Calculated properties

wurtzite AlN in P63mc, B on Al's site next to Mg on Al's site, charge +1, spin 1, about Cs symmetry, nucleus: Al with 4 N at 1.87 to 1.92 Å, 1.92 Å from the atom with the most spin; PBEsol on HSE06 geometries; quadrupole coupling eQVzz/h of ²⁷Al: 4.88 MHz; net spin on the atom (in its Voronoi cell): 0.003 electrons